gas-phase reaction LaCp2(CF3) → LaCp2 + CF3 / a collision-limit estimate on ωB97M-V//PBE0-D3(BJ) (remark: not checked against measurements) / upper-limit estimate of log10(k∞ / s⁻¹) at T = 200 °C -20.3 / upper-limit estimate of log10(k∞ / s⁻¹) at T = 300 °C -13.4 / upper-limit estimate of log10(k∞ / s⁻¹) at T = 400 °C -8.5
gas-phase reaction InF3(py) → InF3 + pyridine, py: pyridine / a collision-limit estimate on r2SCAN-D4//PBE0-D3(BJ) (remark: not checked against measurements) / upper-limit estimate of log10(k∞ / s⁻¹) at T = 200 °C 0.7 / upper-limit estimate of log10(k∞ / s⁻¹) at T = 300 °C 3.7 / upper-limit estimate of log10(k∞ / s⁻¹) at T = 400 °C 5.8
gas-phase reaction In(NMe2)(OiPr)2 → In(OiPr)2 + NMe2 / a collision-limit estimate on r2SCAN-D4//PBE0-D3(BJ) (remark: not checked against measurements) / upper-limit estimate of log10(k∞ / s⁻¹) at T = 200 °C -1.1 / upper-limit estimate of log10(k∞ / s⁻¹) at T = 300 °C 2.5
gas-phase reaction MgCp(SiMe3) → MgCp + SiMe3 / a collision-limit estimate on ωB97M-V//PBE0-D3(BJ) (remark: not checked against measurements) / upper-limit estimate of log10(k∞ / s⁻¹) at T = 400 °C -1.8
gas-phase reaction [Zn(OMe)2]2 → 2 Zn(OMe)2 / a collision-limit estimate on PBE0-D3(BJ) (remark: not checked against measurements) / upper-limit estimate of log10(k∞ / s⁻¹) at T = 200 °C 0.8 / upper-limit estimate of log10(k∞ / s⁻¹) at T = 300 °C 4.0 / upper-limit estimate of log10(k∞ / s⁻¹) at T = 400 °C 6.2
gas-phase reaction Zr(nPr)(OMe)3 → Zr(OMe)3 + nPr / a collision-limit estimate on PBE0-D3(BJ) (remark: not checked against measurements) / upper-limit estimate of log10(k∞ / s⁻¹) at T = 400 °C -0.7
gas-phase reaction Os(CO)5 → Os(CO)4 + CO / a collision-limit estimate on ωB97M-V//PBE0-D3(BJ) (remark: not checked against measurements; may be wrong, to judge by measurements) / upper-limit estimate of log10(k∞ / s⁻¹) at T = 200 °C -0.7 / upper-limit estimate of log10(k∞ / s⁻¹) at T = 300 °C 2.6 / upper-limit estimate of log10(k∞ / s⁻¹) at T = 400 °C 4.9
the gas-phase reaction Co(MeCp)(chd) → Co(MeCp) + chd, chd: 1,3-cyclohexadiene / a collision-limit estimate on CCSD(T)//PBE0-D3(BJ) (remark: not checked against measurements; a large T1 diagnostic; the program warned about an electronic state) / upper-limit estimate of log10(k∞ / s⁻¹) at T = 200 °C -15.2 / upper-limit estimate of log10(k∞ / s⁻¹) at T = 300 °C -8.9 / upper-limit estimate of log10(k∞ / s⁻¹) at T = 400 °C -4.5
gas-phase reaction Cr(CO)5(NCMe) → Cr(CO)5 + MeCN, NCMe: acetonitrile / a collision-limit estimate on r2SCAN-D4//PBE0-D3(BJ) (remark: not checked against measurements) / upper-limit estimate of log10(k∞ / s⁻¹) at T = 200 °C 3.1 / upper-limit estimate of log10(k∞ / s⁻¹) at T = 300 °C 5.7 / upper-limit estimate of log10(k∞ / s⁻¹) at T = 400 °C 7.6
gas-phase reaction InMeF2 → InF2 + Me / a collision-limit estimate on CCSD(T)//PBE0-D3(BJ) (remark: not checked against measurements) / upper-limit estimate of log10(k∞ / s⁻¹) at T = 200 °C -12.0 / upper-limit estimate of log10(k∞ / s⁻¹) at T = 300 °C -6.8 / upper-limit estimate of log10(k∞ / s⁻¹) at T = 400 °C -3.2
gas-phase reaction TiPhCl3 → TiCl3 + Ph / a collision-limit estimate on PBE0-D3(BJ) (remark: not checked against measurements) / upper-limit estimate of log10(k∞ / s⁻¹) at T = 400 °C -0.2
the gas-phase reaction Ta(CF3)Cl4 → TaCl4 + CF3 / a collision-limit estimate on PBE0-D3(BJ) (remark: not checked against measurements) / upper-limit estimate of log10(k∞ / s⁻¹) at T = 200 °C -1.3 / upper-limit estimate of log10(k∞ / s⁻¹) at T = 300 °C 2.3
gas-phase reaction YCl3(py) → YCl3 + pyridine, py: pyridine / a collision-limit estimate on CCSD(T)//PBE0-D3(BJ) (remark: not checked against measurements) / upper-limit estimate of log10(k∞ / s⁻¹) at T = 200 °C 0.1
gas-phase reaction LaCp2(SiH3) → LaCp2 + SiH3 / a collision-limit estimate on ωB97M(2)//PBE0-D3(BJ) (remark: not checked against measurements) / upper-limit estimate of log10(k∞ / s⁻¹) at T = 200 °C -9.5 / upper-limit estimate of log10(k∞ / s⁻¹) at T = 300 °C -4.7 / upper-limit estimate of log10(k∞ / s⁻¹) at T = 400 °C -1.3
gas-phase reaction La(OMe)3 → La(OMe)2 + OMe / a collision-limit estimate on r2SCAN-D4//PBE0-D3(BJ) (remark: not checked against measurements) / upper-limit estimate of log10(k∞ / s⁻¹) at T = 200 °C -28.6 / upper-limit estimate of log10(k∞ / s⁻¹) at T = 300 °C -20.4 / upper-limit estimate of log10(k∞ / s⁻¹) at T = 400 °C -14.6
gas-phase reaction [ZnMeCl]2 → 2 ZnMeCl / a collision-limit estimate on CCSD(T)//PBE0-D3(BJ) (remark: not checked against measurements) / upper-limit estimate of log10(k∞ / s⁻¹) at T = 200 °C 9.0 / upper-limit estimate of log10(k∞ / s⁻¹) at T = 300 °C 10.4 / upper-limit estimate of log10(k∞ / s⁻¹) at T = 400 °C 11.3
gas-phase reaction Ga(Me-amd)3 → Ga(Me-amd)2 + Me-amd, Me-amd: N,N'-dimethylacetamidinato / a collision-limit estimate on PBE0-D3(BJ) (remark: not checked against measurements) / upper-limit estimate of log10(k∞ / s⁻¹) at T = 200 °C -17.0 / upper-limit estimate of log10(k∞ / s⁻¹) at T = 300 °C -10.3 / upper-limit estimate of log10(k∞ / s⁻¹) at T = 400 °C -5.6
gas-phase reaction [ZnH(OMe)]2 → 2 ZnH(OMe) / a collision-limit estimate on r2SCAN-D4//PBE0-D3(BJ) (remark: not checked against measurements) / upper-limit estimate of log10(k∞ / s⁻¹) at T = 200 °C -0.1 / upper-limit estimate of log10(k∞ / s⁻¹) at T = 300 °C 3.1 / upper-limit estimate of log10(k∞ / s⁻¹) at T = 400 °C 5.3
the gas-phase reaction MoCl5(NH3) → MoCl5 + NH3 / a collision-limit estimate on PBE0-D3(BJ) (remark: not checked against measurements) / upper-limit estimate of log10(k∞ / s⁻¹) at T = 200 °C 6.1 / upper-limit estimate of log10(k∞ / s⁻¹) at T = 300 °C 8.1 / upper-limit estimate of log10(k∞ / s⁻¹) at T = 400 °C 9.5
gas-phase reaction InMe2(OtBu) → InMe(OtBu) + Me / a collision-limit estimate on ωB97M-V//PBE0-D3(BJ) (remark: not checked against measurements) / upper-limit estimate of log10(k∞ / s⁻¹) at T = 400 °C -2.0
gas-phase reaction In(SiH3)Cl2 → In(SiH3)Cl + Cl / a collision-limit estimate on r2SCAN-D4//PBE0-D3(BJ) (remark: not checked against measurements) / upper-limit estimate of log10(k∞ / s⁻¹) at T = 200 °C -24.5 / upper-limit estimate of log10(k∞ / s⁻¹) at T = 300 °C -17.2 / upper-limit estimate of log10(k∞ / s⁻¹) at T = 400 °C -12.1
gas-phase reaction HfPh(OMe)3 → Hf(OMe)3 + Ph / a collision-limit estimate on CCSD(T)//PBE0-D3(BJ) (remark: not checked against measurements) / upper-limit estimate of log10(k∞ / s⁻¹) at T = 200 °C -20.8 / upper-limit estimate of log10(k∞ / s⁻¹) at T = 300 °C -13.7 / upper-limit estimate of log10(k∞ / s⁻¹) at T = 400 °C -8.7
gas-phase reaction LaCp2Br → LaCp2 + Br / a collision-limit estimate on ωB97M-V//PBE0-D3(BJ) (remark: not checked against measurements) / upper-limit estimate of log10(k∞ / s⁻¹) at T = 200 °C -34.8 / upper-limit estimate of log10(k∞ / s⁻¹) at T = 300 °C -25.8 / upper-limit estimate of log10(k∞ / s⁻¹) at T = 400 °C -19.4
gas-phase reaction InH2(SiH3) → InH(SiH3) + H / a collision-limit estimate on CCSD(T)//PBE0-D3(BJ) (remark: not checked against measurements) / upper-limit estimate of log10(k∞ / s⁻¹) at T = 200 °C -16.0 / upper-limit estimate of log10(k∞ / s⁻¹) at T = 300 °C -10.3 / upper-limit estimate of log10(k∞ / s⁻¹) at T = 400 °C -6.3